At the r2SCAN+rVV10 level, an unsupported 8-cation-layer (011) slab cleaved from ferroelectric o-HfO₂ (Pca21) (polar axis c, with 2 H2O taken up on each face per 37 Å² cell) (remark: not checked against measurements; sensitive to the arrangement of H; the k-mesh can miss a band edge) shows an E_vac − E_CBM(bulk) at the positive polar face of -0.32 eV and an electron affinity from the bulk CBM at the negative polar surface of 2.12 eV.

According to r2SCAN+rVV10, an unsupported (101) nanosheet comprising 5 cationic layers of t-Hf₀.₅Zr₀.₅O₂ (P42/nmc) (indexed on a 3.6 × 3.6 × 5.2 Å cell, Hf and Zr in alternate planes, with 4 × (O replaced by NH) on each face per 45 Å² cell) (remark: not checked against measurements; sensitive to the arrangement of H; the k-mesh can miss a band edge) has an electron affinity χ referenced to the bulk CBM on the side with the higher vacuum level of 1.20 eV and a χ (bulk CBM, lower-E_vac side) of 1.14 eV.

At the HSE06 on r2SCAN+rVV10 geometries level, a free-standing (001)-oriented anatase TiO₂ film (I41/amd, 4 cation layers thick) (bare) (remark: not checked against measurements; the k-mesh can miss a band edge) shows a bulk-referenced electron affinity (average of the two surfaces) of 4.27 eV.

At the one-shot HSE06 on r2SCAN+rVV10 orbitals and geometries level, a freestanding (110)-oriented film of SnO₂ in the α-PbO₂ structure (Pbcn, 5 cation layers thick) (indexed on a 4.7 × 5.7 × 5.2 Å cell, bare) (remark: not checked against measurements; a one-shot gap may be too wide; the k-mesh can miss a band edge) shows a bulk-referenced electron affinity (average of the two surfaces) of 5.60 eV.

At the HSE06 on r2SCAN+rVV10 geometries level, an unsupported 3-cation-layer (111) slab cleaved from ferroelectric o-ZrO₂ (Pca21) (polar axis c, with 1 × (OH⁻ added on the positive face and H⁺ added on the negative face) per 46 Å² cell) (remark: not checked against measurements; sensitive to the arrangement of H; the k-mesh can miss a band edge) shows an E_vac − E_CBM(bulk) at the positive polar face of 2.12 eV and an electron affinity from the bulk CBM at the negative polar surface of 1.76 eV.

According to HSE06 on r2SCAN+rVV10 geometries, a free-standing (0001) film of 8 cation layers cut from layered hexagonal (P63/mmc) AlN (indexed on a 3.3 × 3.3 × 4.1 Å cell, bare) (remark: not checked against measurements; the k-mesh can miss a band edge) has a bulk-referenced electron affinity (average of the two surfaces) of 0.67 eV.

According to one-shot HSE06 on r2SCAN+rVV10 orbitals and geometries, the 8-cation-layer α-Al₂O₃(0001) slab (corundum, R3̄c) in vacuum (indexed on a 4.8 × 4.8 × 13.0 Å cell, with 1 × (O added as a peroxide) on each face per 20 Å² cell) (remark: not checked against measurements; the k-mesh can miss a band edge) has a bulk-referenced electron affinity (average of the two surfaces) of 0.26 eV.

According to one-shot HSE06 on r2SCAN+rVV10 orbitals and geometries, free-standing rs-MgO(110) (bulk space group Fm-3m, thickness of 10 cation layers) (2×2 cell, with 2 HCl taken up on each face per 50 Å² cell) (remark: not checked against measurements; sensitive to the arrangement of H; the k-mesh can miss a band edge) has a bulk-referenced electron affinity (average of the two surfaces) of 2.16 eV.

At the r2SCAN+rVV10 level, a free-standing β-Ga₂O₃ (100) slab (C2/m phase) with 6 cation layers (indexed on a 12.2 × 3.0 × 5.8 Å cell, 2×1 cell, with 2 NH3 taken up on each face per 35 Å² cell) (remark: not checked against measurements; some molecules are loosely bound and turn easily; sensitive to the arrangement of H; the k-mesh can miss a band edge) shows a bulk-referenced electron affinity (average of the two surfaces) of 2.25 eV.

According to one-shot HSE06 on r2SCAN+rVV10 orbitals and geometries, a free-standing (110) film of 5 cation layers cut from zinc blende (F-43m) ZnO (indexed on a 4.5 × 4.5 × 4.5 Å cell, bare) (remark: not checked against measurements; the k-mesh can miss a band edge) has a bulk-referenced electron affinity (average of the two surfaces) of 4.88 eV.

At the one-shot HSE06 on r2SCAN+rVV10 orbitals and geometries level, a free-standing (0001) film of 4 cation layers cut from hexagonal (P-3m1) La2O3 (indexed on a 3.9 × 3.9 × 6.1 Å cell, bare) (remark: not checked against measurements; the k-mesh can miss a band edge) shows a bulk-referenced electron affinity (average of the two surfaces) of 0.89 eV.